Computed values

Crystal & Space group & Functional & Remark & Magnetic moment [μB per atom] \\
\hline
Pt$_{2}$GdLi$_{2}$As$_{2}$ & No. 166 & r2SCAN & the magnetic order is undecided & 0.0 \\
NaH$_{2}$PO$_{4}$ & No. 43 & r2SCAN & - & 0.0 \\